Simulation summary

* Cu2MgSnSe4 (I-4): HSE06 with independent particles, at long wavelengths HSE06 independent-particle birefringence in the long-wavelength limit 0.016, zero-frequency refractive index n(0) from HSE06 bands in the IPA 2.65
* Sc4CoNi2 (R-3m), (0001) surface: r2SCAN meta-GGA E_surf 0.96 J/m2